Computed values

When Ru2NiPt8Au (Pmm2) (m/n superlattice, m = 1, n = 1) is calculated with DFT (PBEsol), the total magnetic moment per atom is 0.14 μ_B/atom.
We ran DFT (PBEsol) on Fe2CuCo2NiCd2 (P-4m2) and found that its total magnetic moment per atom is 1.07 μ_B/atom.